DFT results

Formula	Symmetry	Case	Functional	Result
WO3	P4/nmm	+1.6% biaxial strain in the (001) plane	PET-MAD-S 1.6 (machine-learned potential)	strain energy 8.666 meV/atom; mean in-plane stress σ_∥ (positive = tensile) 6.233 GPa
AlPN₂	-	2D sheet, +1.6% biaxial strain in its plane	DFT-PBE	strain energy 8.262 meV/atom; average in-plane stress σ_2D (+ tensile, − compressive) 4.576 N/m
Ta2O5	Pmmn	+2% biaxial strain in the (100) plane	DFT-PBEsol	strain energy 11.85 meV/atom; mean in-plane stress σ_∥ (positive = tensile) 6.734 GPa
InN	F-43m	-4.5% biaxial strain in the (001) plane, other dimensions held	PET-OMAD-S+D3(BJ) (machine-learned potential)	strain energy 62.94 meV/atom; mean in-plane stress σ_∥ (positive = tensile) -16.28 GPa